phenol adsorbed on bare NiSi(010), in the setting Pnma, whose b is the shortest axis, molecularly adsorbed at 0.89 per nm² by vdW-DF2 (remark: the thin slab distorts; the surface is metastable, as it has a lower form) → shortest adsorbate–surface C–Si distance 2.00 angstrom